Computed values

cubic AgAl5S8 (#216) by r2SCAN -> energy above hull 27 meV/atom, cohesive energy 4.30 eV/atom, density 3.20 g/cm³ [observed: Ag0.5Al2.5S4 (alloy, spinel, Fd-3m): density = 3.26 g/cm³ (X-ray density)]
triclinic Zn2Ga5Al2 (#2) by r2SCAN -> width of hyperbolic range 0.00 eV, mean interband ε2 from 800 to 2500 nm 91